Calculated properties

[one-shot HSE06 on r2SCAN+rVV10 orbitals and geometries] freestanding (111)-oriented monoclinic HfO₂ (P21/c) thin film with a thickness of 5 cation layers, with 5 adsorbed H₂O per face in a 49 Å² surface unit cell (remark: not checked against measurements; some molecules are loosely bound and turn easily; sensitive to the arrangement of H): ionization energy shift with respect to the bare film (referenced to the bulk band edge, average of both faces) = -2.01 eV
[one-shot HSE06 on r2SCAN+rVV10 orbitals and geometries] freestanding (011)-oriented monoclinic Hf₀.₅Zr₀.₅O₂ (P21/c) thin film with a thickness of 8 cation layers, Hf planes alternating with Zr planes, H₂O coverage: 5 per 38 Å² cell on each face (remark: not checked against measurements; some molecules are loosely bound and turn easily; sensitive to the arrangement of H): ionization energy shift with respect to the bare film (referenced to the bulk band edge, average of both faces) = -0.50 eV
[one-shot HSE06 on r2SCAN+rVV10 orbitals and geometries] isolated slab with 6 metal-atom layers built from bulk ferroelectric Pca21 ZrO₂ in the (100) orientation, polar axis [001], HF-covered surfaces (2 HF/26 Å² each) (remark: not checked against measurements; sensitive to the arrangement of H): ionization energy shift with respect to the bare film (referenced to the bulk band edge, average of both faces) = -0.17 eV